Calculated properties

amorphous Ga-Zn mixed oxide with a molar Ga-to-Zn ratio of 1:1, O atom (bonded to 1 Ga and 2 Zn at 1.85 to 1.93 Å), sample 3, generated by quenching, no defect introduced; HSE06 on r²SCAN geometries (remark: such values missed their lab check; a learned potential made the glass); quadrupole coupling C_Q of ¹⁷O 5.02 MHz